DFT results

Calculations on the reaction N-AlMe(NH2)* + NH3 → N-Al(NH2)2* + CH4 (co-reactant's ligand exchange; following N-H* + AlMe3 → N-AlMe2* + CH4 and then N-AlMe2* + NH3 → N-AlMe(NH2)* + CH4; the grafted Al is bonded to one N and two NH2 of the surface) on β-Si3N4(0001) functionalized with 6.0 NH2 and 6.0 NH per square nanometer (computational cell spanning 1.50 nm^2) with RPBE//r2SCAN+rVV10 (remark: r2SCAN+rVV10 missed its lab check on barriers) yield an Ea (from the adsorbed state) of 1.61 eV, a TS energy relative to isolated reactants of 1.47 eV and a reverse barrier, largest rise from a minimum to a saddle of 2.67 eV.
Calculations on the reaction O-H* + SiMeCl3 → O-SiMeCl2* + HCl (first ligand exchange) on hydroxylated monoclinic-phase HfO2(-111) at 2.3 terminal plus 2.3 bridging OH per nm² (computational cell spanning 1.31 nm^2) with r2SCAN+rVV10 (remark: this method missed its lab check on barriers; a lower path may exist) yield a forward barrier relative to the initial state of the path of 0.60 eV, a TS energy relative to isolated reactants of -0.26 eV, a reverse barrier from an intermediate of 1.47 eV and an overall energy barrier including desorption (largest rise from any state to a subsequent one) of 0.79 eV.
Calculations on the reaction Ge-O-H* + SiH(NMe2)3 → Ge-O-SiH(NMe2)2* + HNMe2 (next cycle's ligand exchange; following O-H* + GeCl4 → O-GeCl3* + HCl and then O-GeCl3* + H2O → O-GeCl2(OH)* + HCl and then O-GeCl2(OH)* + H2O → O-GeCl(OH)2* + HCl and then O-GeCl(OH)2* + H2O → O-Ge(OH)3* + HCl; the grafted Ge is bonded to one O of the surface) on low-cristobalite SiO2(101) carrying 4.9 single (Q³) SiOH groups per 100 Å² (computational cell spanning 1.63 nm^2) with HSE06-D3(BJ)//r2SCAN+rVV10 with a ωB97M-V cluster correction (remark: r2SCAN+rVV10 missed its lab check on barriers; a higher saddle may lie on the way; a lower path may exist) yield an Ea (from the adsorbed state) of 0.70 eV, a TS energy relative to isolated reactants of -0.51 eV, a reverse barrier from the adsorbed products of 1.09 eV and an overall energy barrier including desorption (largest rise from any state to a subsequent one) of 0.70 eV.
With r2SCAN+rVV10, we obtain for the reaction O-H* + O-SiH(NMe2)2* → (O)2SiH(NMe2)* + HNMe2 (later ligand exchange; following O-H* + SiH(NMe2)3 → O-SiH(NMe2)2* + HNMe2; the grafted Si is bonded to one O of the surface) on Si(100)-(2×1) with one Si–OH and one Si–H on every dimer (same-side OH ordering along the row) (computational cell spanning 1.18 nm^2) (remark: this method missed its lab check on barriers; may be largely strain) an activation energy Ea of 0.93 eV and a reverse barrier from the adsorbed products of 0.90 eV.